Calculated properties

At the r²SCAN level, Ag2BiTeO6 (space group R-3) shows a formation energy per atom of -0.8 eV atom⁻¹.
At the r2SCAN+rVV10 level, Cd2Sb3I (space group C2/c) shows an electric field gradient Vzz at Cd of -12.9 ×10²¹ V/m², an asymmetry parameter η of the Cd EFG tensor of 0.44, an electric field gradient Vzz at I of -23.8 ×10²¹ V/m², an asymmetry parameter η of the I EFG tensor of 0.03, an I quadrupolar coupling constant CQ (absolute value) of 395 MHz and a position of the highest-frequency peak in the iodine NQR spectrum of 119 MHz.
According to r²SCAN, LaCrSi (space group Pnma) has a volume of 22 Å³/atom.
At the r²SCAN level, ScCr4Al8 (space group I4/mmm) shows a volume of 16 Å³/atom.
According to r²SCAN, TiNb3Ga4 (space group Pmn21) has a per-atom electron population of the occupied Ti(3d) states of 2.9, a band center ε_3d − EF of occupied Ti states of -1.38 eV, a per-atom electron population of the occupied Nb(4d) states of 4.3, a band center ε_4d − EF of occupied Nb states of -2.27 eV, a per-atom electron population of the occupied Ga(4s) states of 1.0 and a band center ε_4s − EF of occupied Ga states of -7.16 eV.
According to r2SCAN+rVV10, Cs3PrNd2Te6 (space group C2/m) has an electron DOS mass mde of 1.2 m₀, a conduction band effective density of states Nc at 300 K of 3.4e+19 cm^-3, an energy separation to the next conduction band of 0.29 eV, a hole mass of 0.58 m₀, a DOS effective mass m*_DOS (holes) of 1.1 m₀ and an effective density of states at the valence band edge at 300 K of 2.9e+19 cm^-3.
At the r²SCAN level, HfFeRuSi (space group F-43m) shows a cohesive energy Ec including the spin-orbit interaction of 5.90 eV atom⁻¹.
At the r²SCAN level, ordered ScHf0.75Ti0.25N2 (space group R-3m) shows an Im ε_inter at ħω = 3 eV of 2.4 and an Im ε_inter at ħω = 5 eV of 6.0.
According to r²SCAN, ScRhGe (space group P-62m) (remark: metallic, and in good metals electrons carry most of the heat) has a bulk modulus divided by modulus of rigidity of 1.97, a speed of longitudinal sound waves of 5.89 km/s, a shear wave velocity of 3.24 km/s, a vm of 3.61 km/s, a Debye temperature (ΘD) of 423 K and an amorphous limit of the lattice thermal conductivity of 1.1 W/mK.
At the r2SCAN+rVV10 level, Tl3NpSn2Te6 (space group C2/m) shows a per-atom electron population of the occupied Tl(6s) states of 1.9, a band center ε_6s − EF of occupied Tl states of -4.79 eV, a per-atom electron population of the occupied Tl(6p) states of 1.1, a per-atom electron population of the occupied Np(6d) states of 2.4, a per-atom electron population of the occupied Np(5f) states of 4.0 and a band center ε_5f − EF of occupied Np states of -1.16 eV.
At the r²SCAN level, PtIn6Ga2O8 (space group Fm-3m) shows an elastic constant C11 of 262 GPa, an elastic constant C12 of 85.3 GPa and an elastic constant C44 of 45.3 GPa.
At the r²SCAN level, Zr4Ni3Ir (space group Pmm2) shows a shear modulus G of 37.7 GPa, an E-modulus of 105 GPa, a Poisson's ratio σ of 0.39, a ρ_calc of 8.90 g cm⁻³, a bulk modulus B of 155 GPa and an AU of 3.3.
At the r²SCAN level, Sc8CoAl2 (space group Immm) shows a maximum ρλ over the transport axes of 37.0 ×10⁻¹⁶ Ω m² and a spin polarization of the current of 13 %.
According to r²SCAN, Ti3Mn2Au (space group P4/mmm) has a mean net atomic charge of Ti from Bader analysis of 1.11 e, a mean net atomic charge of Mn from Bader analysis of -1.00 e and a mean net atomic charge of Au from Bader analysis of -1.34 e.
According to r²SCAN, La2PdZn3Ga4 (space group P-4m2) has a formation energy per atom of -0.6 eV atom⁻¹.
At the r²SCAN level, CaRuRhSi2 (space group I-4m2) shows a N_3d(EF) of Ca in states/(eV·Ca atom) of 0.44, a N_4d(EF) of Ru in states/(eV·Ru atom) of 0.69, a N_4d(EF) of Rh in states/(eV·Rh atom) of 0.29 and a N_3p(EF) of Si in states/(eV·Si atom) of 0.27.
At the r2SCAN+U+rVV10 level, molybdenum trichloride (space group P-31c) shows an effective mass of electrons of 17.00 m₀.
According to r²SCAN, TaCo5Ga4 (space group P4/mmm) has an intraband plasma frequency of 3.06 eV, an RMS Fermi velocity of 3.64 ×10⁵ m/s, a figure of merit ρ0λ of 20.9 ×10⁻¹⁶ Ω m², a lowest Drude plasma frequency of 2.34 eV, an ωp,max of 3.36 eV and a resistivity scaling figure of merit ρλ for the best axis of 17.2 ×10⁻¹⁶ Ω m².
According to r²SCAN, NaAgIrCl6 (space group P-31c) has a net magnetization of 0.1 μB per atom.
At the r²SCAN level, Ta2Pt9Zn (space group P4/mmm) shows a per-atom electron population of the occupied Ta(5d) states of 3.8, a band center ε_5d − EF of occupied Ta states of -4.63 eV, a per-atom electron population of the occupied Pt(5d) states of 9.0, a band center ε_5d − EF of occupied Pt states of -4.20 eV, a per-atom electron population of the occupied Zn(3d) states of 10 and a band center ε_3d − EF of occupied Zn states of -7.60 eV.
According to r²SCAN, LaMgPdCu (space group R3m) has a per-atom electron population of the occupied Cu(3d) states of 9.8 and a band center ε_3d − EF of occupied Cu states of -3.11 eV.
According to r²SCAN, Hf3AgC (space group Cmcm) has a maximum ρλ over the transport axes of 29.7 ×10⁻¹⁶ Ω m².
At the r²SCAN level, tribarium tungstate (space group P1) shows a shear modulus G of 37.4 GPa, an E-modulus of 99.2 GPa, a Poisson's ratio σ of 0.33, a ρ_calc of 7.06 g cm⁻³, a bulk modulus B of 94.7 GPa and an AU of 0.17.
At the r2SCAN+SOC level, zinc perrhenate (space group P-3m1) shows a SOC-induced valence-band spin splitting of 0.00 meV, a linear spin-splitting coefficient for holes of 0.00 eV Å, a spin splitting ΔCB of 0.00 meV and a conduction-band spin-splitting coefficient α of 0.00 eV Å.
According to r2SCAN+rVV10, Rb3K3PbBr8 (space group R-3m) has a shortest Pb–Br bond length of 3.05 Å, a shortest K–Br bond length of 3.27 Å and a shortest Rb–Br bond length of 3.39 Å.
At the r²SCAN level, MnNiRuSn (space group F-43m) shows an absolute local spin moment on Mn including SOC of 3.81 μB, an absolute local spin moment on Ni including SOC of 0.71 μB, an absolute local spin moment on Ru including SOC of 0.51 μB and a total spin magnetic moment with spin-orbit coupling of 5.01 μB per formula unit.
At the r²SCAN level, ZrPd2Zn2 (space group C2/m) shows a R(450 nm) of 50 %, a R(550 nm) of 56 %, a R(633 nm) of 57 % and a R(650 nm) of 57 %.
At the r2SCAN+rVV10 shifted to the HSE06 gap level, Rb2CaEuSb2 (space group P-4m2) shows an ordinary index no at 589 nm (E ⊥ c) of 2.65 and a refractive index along the c axis at 589 nm of 2.54.
At the r²SCAN level, HfTaMnRu (space group P4mm) shows an electric field gradient Vzz at Hf of -1.33 ×10²¹ V/m², an asymmetry parameter η of the Hf EFG tensor of 0.00, a Hf quadrupolar coupling constant CQ (absolute value) of 108 MHz, a position of the highest-frequency peak in the hafnium NQR spectrum of 23.2 MHz, an electric field gradient Vzz at Mn of 1.00 ×10²¹ V/m² and an asymmetry parameter η of the Mn EFG tensor of 0.00.
According to r²SCAN, dinickel nitride (space group P4/mmm) has a shear modulus G of 85.0 GPa, an E-modulus of 229 GPa, a Poisson's ratio σ of 0.35, a ρ_calc of 7.79 g cm⁻³, a bulk modulus B of 242 GPa and an AU of 1.3.
According to r²SCAN, Li15MgCd4 (space group P4/mmm) has an electric field gradient Vzz at Mg of 0.17 ×10²¹ V/m², an asymmetry parameter η of the Mg EFG tensor of 0.00, a Mg quadrupolar coupling constant CQ (absolute value) of 0.798 MHz and a position of the highest-frequency peak in the magnesium NQR spectrum of 0.239 MHz.
At the r2SCAN+rVV10 level, Sr2Rh3CuBi4 (space group P-4m2) shows a width of the hyperbolic region of 0.00 eV and a mean imaginary part of the interband dielectric function from 800 to 2500 nm of 29.